Task: estimate the HSE06 result for Ba3Sc4O9 (R-3) (+4.5% biaxial strain in the (11-20) plane).
Answer: theoretical direct band gap 4.837 eV

Q: What does B3PW91 give for α-SnS (Pnma) (uniaxial strain ε = -2.25% along [010])?
A: The theoretical direct band gap is 2.271 eV.
In experiments on unstrained SnS (orthorhombic, Pnma), the smallest direct gap is 1.3 eV (approximate).

Task: estimate the HSE06 result for ZnGeN2 (I-42d) (+0.5% biaxial strain in the (001) plane).
Answer: theoretical direct band gap 2.964 eV
Experimentally, unstrained ZnGeN2 (orthorhombic, Pna21) has a band gap of 3.3 eV.

Task: estimate the HISS result for SrTiO3 (R-3) (-1.5% biaxial strain in the (10-10) plane).
Answer: theoretical direct band gap 6.167 eV
As measured, unstrained SrTiO3 (cubic perovskite) has a smallest direct gap of 3.75 eV (298 K, Gamma-Gamma).